Simulation summary

monoclinic Ta₂MnFe₇Cd₂ (Pm); DFT (PBEsol); V/N 12.8 A^3/atom
cubic ZrNbMn₂ (Fm3̄m); SevenNet-l3i5 (machine-learned potential); V/N 15.7 A^3/atom
trigonal Co₃SiGe₂ (P3̄m1); r2SCAN meta-GGA; V/N 11.6 A^3/atom
cubic ZrCoNiZn (F4̄3m); r²SCAN+rVV10; V/N 13.5 A^3/atom
orthorhombic Mg₈Sb₃AsN₂ (Amm2); DFT (PBEsol); V/N 18.6 A^3/atom
ZrS2I2 (P-1); rVV10; V/N 31.0 A^3/atom
cubic Sr₈N₄O (F4̄3m); r2SCAN meta-GGA; V/N 25.2 A^3/atom
orthorhombic NiPd₇Cu₂ (Amm2); MACE-MPA-0 (machine-learned potential); V/N 14.4 A^3/atom